| Compound | Space group | System | Functional | Remark | Substitutional energy [eV] |
|---|---|---|---|---|---|
| GeP | - | P-site Se (SeP) (site 1 of 3) in a sheet, 1 in 18 | r²SCAN+D3(BJ) | doubtful: it includes the strain energy of another functional's geometry | 0.74 |
| ZnGeO₃ ilmenite | - | Ge-site Si (SiGe), 1 in 8 | MACE-MPA-0+D3(BJ) (machine-learned potential) | - | -2.80 |
| In3GaGeTe5 | C2 | P substituting for Te (site 5 of 5), 1 in 15 | PET-MAD-S 1.6 (machine-learned potential) | - | 0.60 |
| Ga3PAs2 | P3m1 | Sn substituting for P, 1 in 4 | DFT (PBE) | doubtful: it includes the strain energy of another functional's geometry | 1.80 |
| LaRu₂P₂ | I4/mmm | P-site Se (SeP), 1 in 10 | r2SCAN meta-GGA | - | 1.12 |
| In5GaP6 | Pm | Zn substituting for In (site 1 of 5), 1 in 10 | PET-OMat-S (machine-learned potential) | - | 0.34 |
| rutile GeO₂ | P4₂/mnm | O-site Cl (ClO), 1 in 16 | DFT (PBE) | doubtful: it includes the strain energy of another functional's geometry | 4.67 |
| TiSn₃S₄Se₄ | Cm | S-site P (PS) (site 2 of 3), 1 in 8 | PET-MAD-S 1.6 (machine-learned potential) | - | 2.54 |
| In₂GaP₃ | P3m1 | In-site Pb (PbIn) (site 2 of 2), 1 in 8 | PW91 | doubtful: it includes the strain energy of another functional's geometry | 1.44 |
| ordered AlAs₀.₅Sb₀.₅ | R3m | Sb-site Sn (SnSb), 1 in 7 | r2SCAN meta-GGA | - | 1.42 |
| LaRhGe₃ | I4mm | Ge-site Sn (SnGe) (4-fold site), 1 in 15 | WC | doubtful: it includes the strain energy of another functional's geometry | 0.37 |
| cubic perovskite CsCdF₃ | Pm-3m | Cs-site Ba (BaCs), 1 in 8 | SevenNet-0 (machine-learned potential) | - | -3.06 |
| α-Ga₂O₃ | - | Ga-site Sn (SnGa), 1 in 16 | PET-OMAD-S (machine-learned potential) | - | 1.65 |
| YScSiO₅ | C2 | O-site Cl (ClO) (site 3 of 10), 1 in 20 | DFT (PBEsol) | - | 5.61 |
| ScAlO₃ | R32 | Al-site Zn (ZnAl), 1 in 8 | PET-OMat-S (machine-learned potential) | - | 4.85 |
| ordered Hf₀.₅Zr₀.₅ | P-6m2 | Zr-site Na (NaZr), 1 in 18 | DFT (PBE) | - | 1.69 |
| hexagonal Ge₂Sb₂Te₅ | P-3m1 | Sb-site Hf (HfSb), 1 in 8 | DFT (PBE) | doubtful: it includes the strain energy of another functional's geometry | -1.24 |
| Ga₄Al₄As₃Sb₅ | P1 | Ga-site Sn (SnGa) (site 1 of 4), 1 in 8 | revPBE+D3 | doubtful: it includes the strain energy of another functional's geometry | 0.78 |
| Sn₂PtS₄Se₂ | P-3m1 | S-site Br (BrS) (next to 3 Sn), 1 in 16 | r²SCAN+rVV10 | doubtful: it includes the strain energy of another functional's geometry | 0.10 |
| Mg₂Zn₂SSe₃ | P3m1 | S-site P (PS), 1 in 4 | DFT-LDA | doubtful: it includes the strain energy of another functional's geometry | 3.44 |
| PtSSe | P3m1 | Pt-site Ti (TiPt) (next to 6 Se), 1 in 8 | PBE+D3(BJ) | - | -1.90 |
| W₃S₅Se | Cm | W-site Ta (TaW) (next to 5 S and 1 Se), 1 in 9 | optB88-vdW | - | -0.89 |
| 1T-SnSSe | - | S-site P (PS), 1 in 9 | PBE+D3(BJ) | - | 1.82 |
| TiO₂ | P3₁21 | O-site N (NO), 1 in 18 | DFT (PBE) | - | 5.41 |
| HgZn2S2Se | P3m1 | P substituting for Se (next to 4 Hg), 1 in 6 | AM05 | doubtful: it includes the strain energy of another functional's geometry | 0.38 |
| rhombohedral Al₄C₃ | - | Al-site Ge (GeAl) (site 1 of 2), 1 in 16 | PET-OMat-S (machine-learned potential) | - | 1.66 |
| Co₄NiSi₁₀ | P-1 | Co-site Ir (IrCo) (site 2 of 2), 1 in 8 | DFT (PBEsol) | doubtful: it includes the strain energy of another functional's geometry | 0.28 |
| Mo₂SSeTe₂ | P3m1 | Te-site P (PTe) (site 1 of 2), 1 in 8 | PET-OMAD-S (machine-learned potential) | doubtful: it includes the strain energy of another functional's geometry | -0.05 |
| Li₃N | P6/mmm | Li-site Pb (PbLi) (6-fold site), 1 in 24 | DFT (PBE) | doubtful: it includes the strain energy of another functional's geometry | 2.34 |
| AuIn₂ | Fm-3m | In-site Cd (CdIn), 1 in 16 | PET-MAD-S 1.6 (machine-learned potential) | - | 0.09 |
| ordered GaP₀.₂As₀.₈ | Cm | As-site Si (SiAs) (site 1 of 4), 1 in 20 | DFT (PBEsol) | doubtful | 1.22 |
| BaNaP₆ | Cm | Na-site Ta (TaNa), 1 in 4 | PET-OMat-S (machine-learned potential) | - | 1.11 |